First-principles data

Sr$_4$SbAs$_2$ (I$\bar{4}$2d, no. 122) by r2SCAN+rVV10 -> elastic constant (C11) 74.3 GPa, elastic constant (C12) 21.0 GPa, elastic constant (C13) 18.1 GPa, elastic constant (C33) 88.3 GPa, elastic constant (C44) 16.2 GPa, elastic constant (C66) 9.9 GPa